DFT results

Compound & Space group & Case & Method & Remark & Result \\
\hline
ordered InAs$_{0.75}$Sb$_{0.25}$ & Pmm2 & tin substituting for indium (Sn$_{In}$) (next to 4 As), 1 in 16 & r2SCAN meta-GGA & doubtful: the k-mesh, or the interpolation on it, may be too coarse & lattice parameter a 4.427 Å; unit-cell parameter b 8.818 Å; lattice parameter c 6.225 Å; average distance from the dopant site to its 4 nearest neighbors 2.677 Å \\
KBrF$_6$ & R-3m & (11-20) surface plane, 11.5 Å film & r2SCAN meta-GGA & - & γ$_{surf}$ 0.09 J/m² \\
Hg$_6$Zn$_5$CdSe$_4$Te$_8$ & Fmm2 & - & Stillinger-Weber (force field) & - & mean atomic volume 29.3 A^3/atom \\
VPtGa & I4mm & neutral missing platinum atom (Va$_{Pt}$), 27-atom cell, from the pure elements & DFT-LDA & doubtful: it includes the strain energy of another functional's geometry & defect formation energy 2.47 eV \\
Ca2SnSe4 & Cmmm & neutral Se vacancy (4-fold site), 28-atom cell, from the pure elements & HSE06 hybrid DFT & doubtful: it includes the strain energy of another functional's geometry & defect formation energy 1.49 eV \\
Ca$_5$Sb$_3$ & P6$_3$/mcm & indium substituting for antimony (In$_{Sb}$), 1 in 12 & r2SCAN+SOC & - & average DOS within approximately ±0.4 eV of the Fermi level 0.259 states/eV per atom \\
NaCuBrI & P3m1 & - & AM05 & - & mean atomic volume 31.4 A^3/atom \\
MnNi$_2$ & - & thin film exposing the (001) face, about 11 Å thick ({100} on the underlying cubic axes), with Pd for the outermost Mn & r2SCAN meta-GGA & - & magnetic moment 1.15 μB per atom \\